Relaxed structures from a DFT study of these cases:
- interstitial S in Al3Sc (Pm-3m)
- a neutral Al vacancy in Al3Sc (Pm-3m)
- S trapped at a vacancy of Al in Al3Sc (Pm-3m)
- a neutral Sc vacancy in Al3Sc (Pm-3m)
- S trapped at a vacancy of Sc in Al3Sc (Pm-3m)
- S migration by the interstitial mechanism in Al3Sc (Pm-3m)

They can include metastable forms, forms that only their symmetry keeps from distorting, and reference structures, such as a clean host or a free molecule. Many lattices were held, and may come from another functional. Learned potentials proposed many of the starting structures, and made any amorphous part.

A free molecule (2 S atoms, net moment 2 μB), relaxed in r2SCAN+rVV10:
2
pbc="F F F"
S 0 0 0.944
S 0 0 -0.944
